Computed values

| crystal | system | method | remark | ΔE_FS of a substitutional solute, bulk Al3Sc site to Al3Sc fracture surface (negative if bound) [eV] |
|---|---|---|---|---|
| Ti substituting for Sc at the coincidence interface of Al3Sc(111) with Ti(0001) | Γ = 1/0.87 atoms/nm², 1:4 interface supercell, twisted by 0°, Ti lattice strained -1.6% and -1.6% | r²SCAN | not checked against measurements; an idealized interface, with no sites tried inside the Ti; the conductor would break within itself first | -0.23 |
| Ni substituting for Al at the coincidence interface of Al3Sc(111) with O-terminated α-quartz SiO2(0001) | one solute atom per 0.87 nm², matched at 3:4 surface cells, rotated by 30°, SiO2 strained by 1.7% and 1.7% | r²SCAN | not checked against measurements; an idealized interface, with no sites tried inside the SiO2; the partner has distorted; a lower structure may exist; the conductor would break within itself first; the fracture surfaces are metastable; the bare oxygen-rich face may have a lower form | -0.06 |